DFT results

Crystal & Case & Theory & Remark & Total energy change on polarization reversal with the dopant configuration frozen [meV per formula unit] & Half the switched polarization along c [μC/cm²] \\
\hline
polar orthorhombic ZrO$_{2}$ (space group Pca2_1) with 12.5% of the cations replaced by Sc and 12.5% by Nb & stress-free boundary conditions, one quasirandom Zr$_{24}$Sc$_{4}$Nb$_{4}$O$_{64}$ simulation cell, whole-cell polarization switching that swaps polar and spacer layers & r2SCAN & not checked against measurements & 3.1 & 51.6 \\
polar Pca2₁ HfO$_{2}$ containing Mg on 3.12% of cation sites together with compensating O-site vacancies on 1.56% of O sites & stress-free boundary conditions, one quasirandom Hf$_{31}$MgO$_{63}$ simulation cell, whole-cell polarization switching that swaps polar and spacer layers & PBEsol & not checked against measurements & 18.4 & 51.4 \\
polar Pca2₁ HfO$_{2}$ containing Ni on 3.12% of cation sites together with compensating O-site vacancies on 1.56% of O sites & stress-free boundary conditions, one quasirandom Hf$_{31}$NiO$_{63}$ simulation cell, whole-cell polarization switching that swaps polar and spacer layers & PBEsol & not checked against measurements & 22.0 & 50.5 \\
polar orthorhombic ZrO$_{2}$ (space group 29) with a cation-site Ge fraction of 9.38% & stress-free boundary conditions, one quasirandom Zr$_{29}$Ge$_{3}$O$_{64}$ simulation cell, whole-cell polarization switching that swaps polar and spacer layers & r²SCAN+rVV10 & not checked against measurements; the polar phase is strongly distorted & -1.0 & 36.4 \\